Computed values

Compound; Symmetry; System; Theory; Remark; Result; experimental value
HfMoNi6; Pmm2; -; DFT (r2SCAN); -; ΔHf -0.2 eV/atom; -
ordered Mg₀.₅Zn₀.₅Se; Pmn2₁, No. 31; neutral Zn monovacancy (VZn); r2SCAN+rVV10; -; M_tot(with vacancy) − M_tot(pristine) 2 μB; -
VCu2; I4/mmm; (001) surface; DFT (r2SCAN); -; "Ead of H using r²SCAN -0.277 eV; r²SCAN adsorption energy of CO -1.14 eV; atomic hydrogen adsorption energy minus CO adsorption energy from the r²SCAN meta-GGA 0.86 eV"; -
Cd(NO₃)(OH)·H₂O; Pbca, No. 61; -; r2SCAN+rVV10; -; "theoretical density 3.46 g/cm³; decomposition energy (negative if stable) -8 meV/atom; atomization energy per atom 3.66 eV/atom"; -
TiAl₁₅Y₁₆O₄₈; P1̄, No. 2; -; r2SCAN0; -; ΔHf -3.7 eV/atom; -
V₁₂Sr₁₆O₃₉; P1̄, No. 2; -; r2SCAN+U; -; incompressibility 145 GPa; -
Ag8InGa7O16; C2/m; carriers: electrons; HSE06 with spin-orbit coupling where it matters, at 300 K; -; n-type DOS effective mass md* at the HSE06 level 0.38 m₀; -
parakeldyshite (ZrNa₂Si₂O₇); -; -; DFT (r2SCAN); -; "theoretical density 3.41 g/cm³; decomposition energy (negative if stable) -8 meV/atom; atomization energy per atom 6.08 eV/atom"; density 3.4 g/cm³ (parakeldyshite, synthetic, calculated from X-ray cell)
Rh2O3; R-3c; (0001) surface; DFT (r2SCAN); -; "H₂O adsorption energy at a metal or metalloid cation site -0.93 eV; NH₃ adsorption energy at a metal or metalloid cation site -1.25 eV; E_ads(H₂O) − E_ads(NH₃) on a metal or metalloid ion 0.31 eV"; -
AlNaTe₂; I4/mcm, No. 140; -; hybrid DFT (HSE06); -; "calculated smallest direct gap 2.03 eV; bandgap calculated with spin–orbit coupling (SOC) 1.92 eV"; -
cubic ZrSrO₃(1 0 0) slab; -; -; r2SCAN+rVV10; "about 1.3 eV more on a face of like energy; the crystal distorts in a learned potential"; "E_vac − E_CBM (semilocal DFT) 1.00 eV; ionization energy (IE) calculated with a semilocal XC functional 4.90 eV"; -
Zr₂Sr₃O₇; Ccce, No. 68; -; r2SCAN+rVV10; -; ΔHf -3.5 eV/atom; -